Computed values

compound & case & method & remark & centroid of the O K-edge X-ray absorption spectrum from 528 to 548 eV, broadened by 1 eV, aligned to the experimental peak of ZnO and averaged over the 4 O sites coordinated by 1 Ga and 2 Zn [eV] & centroid of the O K-edge X-ray absorption spectrum from 528 to 548 eV, broadened by 1 eV, aligned to the experimental peak of ZnO and averaged over the 3 O sites coordinated by 2 In and 1 Ga [eV] & centroid of the O K-edge X-ray absorption spectrum from 528 to 548 eV, broadened by 1 eV, aligned to the experimental peak of ZnO and averaged over the 7 O sites coordinated by 2 In and 2 Zn [eV] & centroid of the O K-edge X-ray absorption spectrum from 528 to 548 eV, broadened by 1 eV, aligned to the experimental peak of ZnO and averaged over the 6 O sites coordinated by 1 In and 2 Ga [eV] & normalized first moment of the O K-edge absorption spectrum over 528–548 eV (1 eV broadening, calibrated to the measured ZnO peak, 13-site average for O bound to 1 In, 1 Ga and 1 Zn) [eV] & normalized first moment of the O K-edge absorption spectrum over 528–548 eV (1 eV broadening, calibrated to the measured ZnO peak, 3-site average for O bound to 1 In, 1 Ga and 2 Zn) [eV] \\
\hline
amorphous InGaZnO4 of low density (5.24 g/cm³) & random O atom, defect-free & r2SCAN with a full core hole & such values missed their lab check; a learned potential made the glass & 538.65 & 538.47 & 538.44 & 538.53 & 538.48 & 538.57 \\